First-principles data

Q: What does r2SCAN give for monoclinic europium magnesium aluminum nitride (EuMg2Al2N4) (Cm)?
A: The formation energy is -1.3 eV/atom.

Task: estimate the PBE result for monoclinic BeB2O4 (Cc) (no spin).
Answer: formation energy -2.3 eV/atom